First-principles data

| crystal | symmetry | functional | d_NN(La–Co) [angstrom] | d_NN(La–Rh) [angstrom] | d_NN(La–Ir) [angstrom] |
|---|---|---|---|---|---|
| La6CoRh2Ir | R3 | r²SCAN | 2.79 | 2.86 | 2.90 |